TiW2NbS8 (space group P3m1), -1% biaxial strain in the (0001) plane | GFN1-xTB (tight binding) | V/N 16.4 Å^3/atom